Simulation summary

With DFT-HSE06, we obtain for Tc on Al's site in alpha-Al2O3 (R-3c) (charge 0, spin 1, about C1 symmetry, nucleus: O with 3 Al at 1.84 to 2.01 Å and 1 Tc at 2.05 Å, 2.05 Å from the atom with the most spin) a ¹⁷O Fermi contact term of -1.49 MHz, an anisotropic ¹⁷O hyperfine coupling constant b (A∥ = a + 2b) of -2.88 MHz, a ¹⁷O quadrupolar coupling constant C_Q of 2.58 MHz, a η of 0.42, a ∫(ρ↑ − ρ↓) dV over the atom's Voronoi cell of 0.033 electrons and a site-projected net spin of p character (PAW sphere) of 0.012 electrons.
With DD-PBE0 on HSE06 geometries, we obtain for B on Si's site next to Hf on Si's site in alpha-quartz SiO2 (P3221) (charge 0, spin 1/2, about C1 symmetry, nucleus: O with 1 B at 1.49 Å and 1 Si at 1.65 Å, 2.09 Å from the atom with the most spin) a ¹⁷O Fermi contact term of -47.1 MHz, an anisotropic ¹⁷O hyperfine coupling constant b (A∥ = a + 2b) of -66.9 MHz, a ¹⁷O quadrupolar coupling constant C_Q of 8.03 MHz and a ∫(ρ↑ − ρ↓) dV over the atom's Voronoi cell of 0.389 electrons.
With DD-PBE0 on HSE06 geometries, we obtain for substitutional scandium on the hafnium site paired with a hydrogen interstitial defect in HfZrO₄ (Pc) (polar orthorhombic phase, Hf and Zr in alternate (001) planes, charge +1, spin 1/2, about C1 symmetry, nucleus: O with 1 Hf at 2.03 Å, 1 Sc at 2.11 Å and 1 Zr at 2.16 Å, 2.65 Å from the atom with the most spin) a ¹⁷O Fermi contact term of -8.82 MHz, an anisotropic ¹⁷O hyperfine coupling constant b (A∥ = a + 2b) of -10.7 MHz and a ∫(ρ↑ − ρ↓) dV over the atom's Voronoi cell of 0.061 electrons.
With r2SCAN on HSE06 geometries, we obtain for substitutional iron on the gallium site paired with substitutional lithium on the gallium site in β-Ga₂O₃ (charge -1, spin 2, on the Ga site with 4 O at a mean 1.84 Å and the Ga site with 6 O at a mean 2.00 Å, about C1 symmetry, nucleus: O with 2 Ga at 1.86 to 1.94 Å and 1 Fe at 1.95 Å, 1.95 Å from the atom with the most spin) (remark: in a test radical the isotropic part was over 25% off the all-electron value) a ¹⁷O Fermi contact term of -19.6 MHz and an anisotropic ¹⁷O hyperfine coupling constant b (A∥ = a + 2b) of -2.85 MHz.
With DD-PBE0 on HSE06 geometries, we obtain for substitutional aluminum on the germanium site paired with substitutional fluorine on the oxygen site in alpha-quartz GeO₂ (charge +1, spin 1/2, about C1 symmetry, nucleus: O with 1 Al at 1.68 Å and 1 Ge at 1.73 Å, 2.77 Å from the atom with the most spin) (remark: HSE06, which gave the structure, may spread the hole too far) a ¹⁷O Fermi contact term of -2.73 MHz, an anisotropic ¹⁷O hyperfine coupling constant b (A∥ = a + 2b) of -7.10 MHz, a ¹⁷O quadrupolar coupling constant C_Q of -5.80 MHz and a ∫(ρ↑ − ρ↓) dV over the atom's Voronoi cell of 0.038 electrons.
With DD-PBE0 on HSE06 geometries, we obtain for Ge on Zr's site next to a vacancy of O in monoclinic ZrO2 (P21/c) (charge +1, spin 1/2, on the O site with 3 Zr at a mean 2.09 Å, about C1 symmetry, nucleus: O with 3 Zr at 2.04 to 2.21 Å, 2.81 Å from the atom with the most spin) (remark: this charge is never the stable one) a ¹⁷O Fermi contact term of -31.2 MHz, an anisotropic ¹⁷O hyperfine coupling constant b (A∥ = a + 2b) of -7.99 MHz, a ¹⁷O quadrupolar coupling constant C_Q of 1.26 MHz and a ∫(ρ↑ − ρ↓) dV over the atom's Voronoi cell of 0.066 electrons.
Calculations on substitutional aluminum on the titanium site paired with substitutional fluorine on the oxygen site in rutile TiO₂ (charge -1, spin 1/2, about C1 symmetry, nucleus: O with 1 Al at 1.88 Å and 2 Ti at 1.89 to 1.98 Å, 1.98 Å from the atom with the most spin) with PBEsol on HSE06 geometries yield a ¹⁷O Fermi contact term of 1.28 MHz, an anisotropic ¹⁷O hyperfine coupling constant b (A∥ = a + 2b) of 0.43 MHz, a ¹⁷O quadrupolar coupling constant C_Q of 1.54 MHz and a ∫(ρ↑ − ρ↓) dV over the atom's Voronoi cell of -0.004 electrons.
With PBEsol on HSE06 geometries, we obtain for S on O's site next to S on O's site in monoclinic HfO2 (P21/c) (charge -1, spin 1/2, on the O site with 3 Hf at a mean 2.08 Å and the O site with 3 Hf at a mean 2.08 Å, about C1 symmetry, nucleus: O with 3 Hf at 2.00 to 2.13 Å, 3.28 Å from the atom with the most spin) a ¹⁷O Fermi contact term of -7.15 MHz, an anisotropic ¹⁷O hyperfine coupling constant b (A∥ = a + 2b) of -3.67 MHz, a ¹⁷O quadrupolar coupling constant C_Q of 0.67 MHz and a ∫(ρ↑ − ρ↓) dV over the atom's Voronoi cell of 0.060 electrons.
With DD-PBE0 on HSE06 geometries, we obtain for substitutional nitrogen on the oxygen site paired with substitutional tungsten on the indium site in InGaZnO₄ (P2/m) (Ga and Zn ordered in rows, charge +1, spin 1/2, on the In site with 6 O at a mean 2.19 Å and the O site with 1 Ga and 3 In at a mean 2.15 Å, about Cs symmetry, nucleus: O with 1 Ga at 1.96 Å and 3 In at 2.18 to 2.22 Å, 4.09 Å from the atom with the most spin, mean of 2 alike) (remark: sensitive to the k-mesh) a ¹⁷O Fermi contact term of -7.24 MHz, an anisotropic ¹⁷O hyperfine coupling constant b (A∥ = a + 2b) of -1.20 MHz, a ¹⁷O quadrupolar coupling constant C_Q of -1.53 MHz and a ∫(ρ↑ − ρ↓) dV over the atom's Voronoi cell of 0.007 electrons.
Calculations on substitutional nitrogen on the oxygen site paired with an oxygen vacancy in MgO (charge +2, spin 1/2, about C2 symmetry, nucleus: O with 6 Mg at 2.06 to 2.18 Å, 2.89 Å from the atom with the most spin, mean of 2 alike) with DD-PBE0 on HSE06 geometries yield a ¹⁷O Fermi contact term of -5.90 MHz, an anisotropic ¹⁷O hyperfine coupling constant b (A∥ = a + 2b) of -4.16 MHz, a ¹⁷O quadrupolar coupling constant C_Q of -0.71 MHz and a ∫(ρ↑ − ρ↓) dV over the atom's Voronoi cell of 0.021 electrons.
With PBEsol on HSE06 geometries, we obtain for substitutional boron on the silicon site paired with substitutional carbon on the nitrogen site in sinoite (Si₂N₂O) (charge -1, spin 1/2, about C1 symmetry, nucleus: O with 2 Si at 1.62 to 1.64 Å, 2.8 Å from the atom with the most spin) a ¹⁷O Fermi contact term of -21.2 MHz, an anisotropic ¹⁷O hyperfine coupling constant b (A∥ = a + 2b) of -3.19 MHz, a ¹⁷O quadrupolar coupling constant C_Q of -4.98 MHz and a ∫(ρ↑ − ρ↓) dV over the atom's Voronoi cell of 0.024 electrons.
With DFT-HSE06, we obtain for Ge on Y's site in cubic Y2O3 (Ia-3) (charge 0, spin 1/2, on the Y site with 6 O at a mean 2.28 Å, about C3 symmetry, nucleus: O with 1 Ge at 1.89 Å and 3 Y at 2.35 to 2.46 Å, 1.89 Å from the atom with the most spin, mean of 3 alike) (remark: this charge is never the stable one) a ¹⁷O Fermi contact term of -52.0 MHz, an anisotropic ¹⁷O hyperfine coupling constant b (A∥ = a + 2b) of -13.7 MHz, a ¹⁷O quadrupolar coupling constant C_Q of -4.97 MHz, a η of 0.20, a ∫(ρ↑ − ρ↓) dV over the atom's Voronoi cell of 0.086 electrons and a net s-electron spin within the atom's projector augmented-wave sphere of 0.006 electrons.
Calculations on substitutional germanium on the lanthanum site paired with substitutional germanium on the lanthanum site in hexagonal La₂O₃ (P-3m1) (charge +1, spin 1/2, about C1 symmetry, nucleus: O with 1 Ge at 1.80 Å and 3 La at 2.52 to 2.72 Å, 1.8 Å from the atom with the most spin, mean of 2 alike) with r2SCAN on HSE06 geometries (remark: this charge is never the stable one; in a test radical the isotropic part was over 25% off the all-electron value) yield a ¹⁷O Fermi contact term of -43.8 MHz and an anisotropic ¹⁷O hyperfine coupling constant b (A∥ = a + 2b) of -16.7 MHz.